At the r2SCAN level, CuNiSrGe2 (space group I-4m2) shows a volume per atom of 18 Å³/atom.
At the r2SCAN level, GaIrFe4 (space group P4/mmm) shows a volume per atom of 13 Å³/atom.
At the r2SCAN level, HgNa2F6 (space group Pnnm) shows a volume per atom of 16 Å³/atom.
According to r2SCAN, AlCu3La2Ge4 (space group P-4m2) has a volume per atom of 19 Å³/atom.
According to r2SCAN, Gd2H4Se (space group R-3m) has a volume per atom of 13 Å³/atom.
At the r2SCAN+U level, K2Co2F7 (space group Ama2) shows a volume per atom of 14 Å³/atom.
According to r2SCAN, Y6Se5S (space group C2/m) has a volume per atom of 24 Å³/atom.
At the r2SCAN+U level, CoMnO3 (space group R-3) shows a volume per atom of 10 Å³/atom.
According to r2SCAN, W4VSi3 (space group I4/mcm) has a volume per atom of 14 Å³/atom.
At the r2SCAN level, ZnNaPOS3 (space group P1) shows a volume per atom of 21 Å³/atom.
According to r2SCAN, MnSi3P3 (space group P21) has a volume per atom of 16 Å³/atom.
According to r2SCAN, PtCoFe6 (space group P4/mmm) has a volume per atom of 12 Å³/atom.
According to r2SCAN+rVV10, La8GeAs5 (space group I-4) has a volume per atom of 28 Å³/atom.
According to r2SCAN, TlInW2O8 (space group C2/c) has a volume per atom of 13 Å³/atom.
According to r2SCAN, PtPd2Ge4 (space group C2/m) has a volume per atom of 17 Å³/atom.
According to r2SCAN, Al3Y2Ge2 (space group C2/m) has a volume per atom of 20 Å³/atom.